Calculated properties

With r2SCAN with half a core hole, we obtain for an O atom (neighbours Ga at 1.85 Å (which has 4 O), Zn at 1.87 Å (4 O), In at 2.21 Å (5 O)) in amorphous indium gallium zinc oxide with an atomic ratio of In:Ga:Zn = 2:1:3 (defect-free, quenched sample 1, 1 eV broadening, energy scale calibrated to ZnO's measured peak) (remark: such values missed their lab check; a learned potential made the glass) an onset of the O K-edge absorption (where the cross-section reaches 0.25 Mb) of 531.60 eV, a centroid of the O K-edge absorption (over 528 to 548 eV) of 538.91 eV, a peak energy of the O K-edge absorption (1st of 3 peaks) of 533.1 eV, a peak energy of the O K-edge absorption (2nd of 3 peaks) of 537.2 eV and a peak energy of the O K-edge absorption (3rd of 3 peaks) of 539.2 eV. Calculations on an O atom (neighbours Ga at 1.82 Å (which has 4 O), Ga at 1.86 Å (5 O), Ga at 2.16 Å (5 O)) in amorphous Ga2O3 (defect-free, quenched sample 6, rearranged to a lower form, 1 eV broadening, energy scale calibrated to ZnO's measured peak) with r2SCAN with half a core hole (remark: such values missed their lab check; a learned potential made the glass) yield an onset of the O K-edge absorption (where the cross-section reaches 0.25 Mb) of 532.10 eV, a centroid of the O K-edge absorption (over 528 to 548 eV) of 539.22 eV, a peak energy of the O K-edge absorption (1st of 2 peaks) of 534.7 eV and a peak energy of the O K-edge absorption (2nd of 2 peaks) of 539.5 eV. Calculations on an O atom (neighbours Ga at 1.84 Å (which has 4 O), Ga at 1.88 Å (4 O), Ga at 1.97 Å (3 O); 3.52 Å from the defect) at an O vacancy (charge 0; the missing O was bonded to 1 Ga and 3 Zn; nearest metals Ga at 1.6 Å, Zn at 1.7 Å, Zn at 2.6 Å, Zn at 2.8 Å and Ga at 3.2 Å) in amorphous gallium zinc oxide with an atomic Ga:Zn ratio of 1:5 (1 eV broadening, energy scale calibrated to ZnO's measured peak) with LAK with a full core hole on r2SCAN geometries (remark: such values missed their lab check; a learned potential made the glass) yield an onset of the O K-edge absorption (where the cross-section reaches 0.25 Mb) of 532.51 eV, a centroid of the O K-edge absorption (over 528 to 548 eV) of 538.76 eV, a peak energy of the O K-edge absorption (1st of 3 peaks) of 534.3 eV, a peak energy of the O K-edge absorption (2nd of 3 peaks) of 536.8 eV and a peak energy of the O K-edge absorption (3rd of 3 peaks) of 539.8 eV. Calculations on the mean spectrum of 8 random O atoms in amorphous indium gallium zinc oxide with an atomic ratio of In:Ga:Zn = 1:3:2 (defect-free, quenched sample 5, 1 eV broadening, energy scale calibrated to ZnO's measured peak) with r2SCAN with half a core hole (remark: such values missed their lab check; a learned potential made the glass) yield an onset of the O K-edge absorption (where the cross-section reaches 0.25 Mb) of 532.22 eV, a centroid of the O K-edge absorption (over 528 to 548 eV) of 539.00 eV, a peak energy of the O K-edge absorption (1st of 2 peaks) of 534.8 eV and a peak energy of the O K-edge absorption (2nd of 2 peaks) of 537.4 eV. With r2SCAN with a full core hole, we obtain for an O atom (neighbours Ga at 1.83 Å (which has 4 O), Zn at 1.89 Å (3 O), Zn at 2.06 Å (4 O); 3.32 Å from the defect) at an O vacancy (charge 0; the missing O was bonded to 2 Ga and 1 Zn; nearest metals Ga at 1.2 Å, Ga at 1.5 Å, Zn at 2.7 Å, Ga at 3.5 Å and Zn at 3.6 Å) in amorphous Ga-Zn oxide (Ga:Zn = 2:1) (1 eV broadening, energy scale calibrated to ZnO's measured peak) (remark: such values missed their lab check; a learned potential made the glass; includes a lasting rearrangement of the glass) an onset of the O K-edge absorption (where the cross-section reaches 0.25 Mb) of 532.12 eV, a centroid of the O K-edge absorption (over 528 to 548 eV) of 538.53 eV, a peak energy of the O K-edge absorption (1st of 3 peaks) of 533.6 eV, a peak energy of the O K-edge absorption (2nd of 3 peaks) of 537.9 eV and a peak energy of the O K-edge absorption (3rd of 3 peaks) of 542.9 eV. Calculations on an O atom (neighbours Ga at 1.84 Å (which has 4 O), Ga at 1.85 Å (4 O), In at 2.19 Å (6 O)) in amorphous indium gallium oxide with an atomic In:Ga ratio of 1:5 (defect-free, quenched sample 8, 1 eV broadening, energy scale calibrated to ZnO's measured peak) with r2SCAN with a full core hole (remark: such values missed their lab check; a learned potential made the glass) yield an onset of the O K-edge absorption (where the cross-section reaches 0.25 Mb) of 532.70 eV, a centroid of the O K-edge absorption (over 528 to 548 eV) of 538.66 eV, a peak energy of the O K-edge absorption (1st of 2 peaks) of 534.3 eV and a peak energy of the O K-edge absorption (2nd of 2 peaks) of 538.2 eV. With r2SCAN with a full core hole, we obtain for an O atom (neighbours Zn at 1.92 Å (which has 3 O), In at 2.06 Å (6 O), In at 2.09 Å (4 O); 2.63 Å from the defect) at an O vacancy (charge +2; the missing O was bonded to 3 In; nearest metals In at 2.4 Å, In at 2.5 Å, Zn at 2.8 Å, In at 3.2 Å and In at 3.4 Å) in amorphous indium zinc oxide with an atomic In:Zn ratio of 2:1 (1 eV broadening, energy scale calibrated to ZnO's measured peak) (remark: such values missed their lab check; a learned potential made the glass) an onset of the O K-edge absorption (where the cross-section reaches 0.25 Mb) of 531.27 eV, a centroid of the O K-edge absorption (over 528 to 548 eV) of 538.20 eV, a peak energy of the O K-edge absorption (1st of 3 peaks) of 533.1 eV, a peak energy of the O K-edge absorption (2nd of 3 peaks) of 536.1 eV and a peak energy of the O K-edge absorption (3rd of 3 peaks) of 540.7 eV. Calculations on an O atom (neighbours Ga at 1.85 Å (which has 5 O), Ga at 1.87 Å (5 O), Ga at 1.99 Å (5 O)) in amorphous indium gallium zinc oxide with an atomic ratio of In:Ga:Zn = 1:4:1 (defect-free, quenched sample 5, 1 eV broadening, energy scale calibrated to ZnO's measured peak) with r2SCAN with half a core hole (remark: such values missed their lab check; a learned potential made the glass) yield an onset of the O K-edge absorption (where the cross-section reaches 0.25 Mb) of 532.80 eV, a centroid of the O K-edge absorption (over 528 to 548 eV) of 539.28 eV, a peak energy of the O K-edge absorption (1st of 3 peaks) of 535.0 eV, a peak energy of the O K-edge absorption (2nd of 3 peaks) of 538.2 eV and a peak energy of the O K-edge absorption (3rd of 3 peaks) of 540.7 eV. With LAK with a full core hole on r2SCAN geometries, we obtain for an O atom (of a hydroxyl; neighbours Ga at 1.93 Å (which has 5 O), In at 2.41 Å (7 O); H at 0.971 Å; 0.97 Å from the defect) at interstitial H (charge +1; as a hydroxyl; nearest metals Ga at 2.3 Å, In at 2.7 Å, Ga at 3.1 Å, In at 3.3 Å and Ga at 3.3 Å) in amorphous In-Ga oxide (In:Ga = 1:2) (1 eV broadening, energy scale calibrated to ZnO's measured peak) (remark: such values missed their lab check; a learned potential made the glass) an onset of the O K-edge absorption (where the cross-section reaches 0.25 Mb) of 533.61 eV, a centroid of the O K-edge absorption (over 528 to 548 eV) of 538.92 eV, a peak energy of the O K-edge absorption (1st of 3 peaks) of 535.4 eV, a peak energy of the O K-edge absorption (2nd of 3 peaks) of 539.0 eV and a peak energy of the O K-edge absorption (3rd of 3 peaks) of 546.3 eV. With r2SCAN with a full core hole, we obtain for an O atom (neighbours Ga at 1.87 Å (which has 5 O), Zn at 2.02 Å (4 O), Zn at 2.03 Å (5 O), In at 2.20 Å (6 O)) in amorphous indium gallium zinc oxide with an atomic ratio of In:Ga:Zn = 3:2:1 (defect-free, quenched sample 1, 1 eV broadening, energy scale calibrated to ZnO's measured peak) (remark: such values missed their lab check; a learned potential made the glass) an onset of the O K-edge absorption (where the cross-section reaches 0.25 Mb) of 532.44 eV, a centroid of the O K-edge absorption (over 528 to 548 eV) of 538.75 eV, a peak energy of the O K-edge absorption (1st of 4 peaks) of 534.3 eV, a peak energy of the O K-edge absorption (2nd of 4 peaks) of 536.2 eV, a peak energy of the O K-edge absorption (3rd of 4 peaks) of 538.3 eV and a peak energy of the O K-edge absorption (4th of 4 peaks) of 544.1 eV. Calculations on an O atom (neighbours Ga at 1.96 Å (which has 4 O), Ga at 1.97 Å (4 O), In at 2.17 Å (4 O); 2.24 Å from the defect) at an O vacancy (charge +2; the missing O was bonded to 3 In and 1 Ga; nearest metals Ga at 2.0 Å, In at 2.3 Å, In at 2.7 Å, In at 2.8 Å and In at 3.1 Å) in amorphous indium gallium oxide with an atomic In:Ga ratio of 3:1 (1 eV broadening, energy scale calibrated to ZnO's measured peak) with r2SCAN with half a core hole (remark: such values missed their lab check; a learned potential made the glass) yield an onset of the O K-edge absorption (where the cross-section reaches 0.25 Mb) of 531.76 eV, a centroid of the O K-edge absorption (over 528 to 548 eV) of 538.36 eV, a peak energy of the O K-edge absorption (1st of 2 peaks) of 534.5 eV and a peak energy of the O K-edge absorption (2nd of 2 peaks) of 541.0 eV. Calculations on an O atom (of a hydroxyl; neighbours Ga at 1.89 Å (which has 4 O), Ga at 1.92 Å (4 O); H at 0.972 Å; 0.97 Å from the defect) at interstitial H (charge +1; as a hydroxyl; nearest metals Ga at 2.4 Å, Ga at 2.5 Å, Ga at 2.9 Å, Ga at 3.1 Å and Zn at 3.3 Å) in amorphous gallium zinc oxide with an atomic Ga:Zn ratio of 5:1 (1 eV broadening, energy scale calibrated to ZnO's measured peak) with LAK with a full core hole on r2SCAN geometries (remark: such values missed their lab check; a learned potential made the glass) yield an onset of the O K-edge absorption (where the cross-section reaches 0.25 Mb) of 534.61 eV, a centroid of the O K-edge absorption (over 528 to 548 eV) of 539.64 eV, a peak energy of the O K-edge absorption (1st of 3 peaks) of 536.4 eV, a peak energy of the O K-edge absorption (2nd of 3 peaks) of 539.0 eV and a peak energy of the O K-edge absorption (3rd of 3 peaks) of 546.0 eV.